Formula; Space group; Case; Method; Zinc-67 nuclear quadrupole coupling constant (NQCC) [MHz]; Spin density integrated over the atom's Voronoi cell [electrons]
wurtzite ZnO; P63mc; Cu on Zn's site next to N on O's site, charge 0, spin 1, about C1 symmetry, nucleus: Zn with 3 O at 1.96 Å and 1 N at 2.06 Å, 3.16 Å from the atom with the most spin; r2SCAN on HSE06 geometries; 12.3; 0.052